Simulation summary

Within BEEF-vdW, monoclinic Fe2Cu4SiGeS8 in Pm, monoclinic is found to have a net spin moment of 0.50 Bohr magnetons per atom. Within MN15-L, tetragonal Fe-Ag-Ni compound FeAgNi in I4mm, tetragonal is found to have a net spin moment of 1.27 Bohr magnetons per atom.